compound; space group; system; method; remark; result
TiSiGe; Fdd2; -; LDA; -; average DOS within approximately ±0.2 eV of the Fermi level 0.378 states/eV per atom
Zr4CN3; P-3m1; (10-10)-oriented surface, 13.8 Å thick film; r2SCAN+D3(BJ)-ATM; -; average DOS within approximately ±0.2 eV of the Fermi level 0.297 states/eV per atom
Ni3Si4; C2/m; (001) surface, 13.5 Å film; r2SCAN+rVV10; -; average DOS within approximately ±0.2 eV of the Fermi level 0.303 states/eV per atom
PdSr2Ba3; Immm; (100)-oriented surface, 8.7 Å thick film; r²SCAN; -; average DOS within approximately ±0.2 eV of the Fermi level 0.988 states/eV per atom
W3Nb5; P4/mmm; (110)-oriented surface, 11.4 Å thick film; PBEsol; -; average DOS within approximately ±0.2 eV of the Fermi level 0.956 states/eV per atom
CrB4; Pnnm; (001) surface, 5.7 Å film; r2SCAN+rVV10; -; average DOS within approximately ±0.2 eV of the Fermi level 0.472 states/eV per atom
Sn3GaSc2; -; thin (001)-oriented layer, thickness: approx. 8 Å, indexing: ordered cell, substitution: Al for outermost Sn; LDA; doubtful; average DOS within approximately ±0.2 eV of the Fermi level 1.223 states/eV per atom
Y2Fe3Si; P63/mmc; (10-10) surface, 8.8 Å film; HSE06; -; "average DOS within approximately ±0.2 eV of the Fermi level 0.351 states/eV per atom; spin polarisation in the vicinity of the Fermi level -5.43 %"
Hf4CN; Cmmm; -; PBEsol; -; average DOS within approximately ±0.2 eV of the Fermi level 0.480 states/eV per atom
BaRhPd2Ga4; R-3m; -; r²SCAN; -; average DOS within approximately ±0.2 eV of the Fermi level 0.441 states/eV per atom
GaInPd2Ca; -; thin (100)-oriented layer, thickness: approx. 9 Å, indexing: ordered cell, substitution: Si for outermost Ga; N12; -; average DOS within approximately ±0.2 eV of the Fermi level 0.533 states/eV per atom
AlAu3Pd; C2/m; (110)-oriented surface, 11.4 Å thick film; HISS; -; average DOS within approximately ±0.2 eV of the Fermi level 0.234 states/eV per atom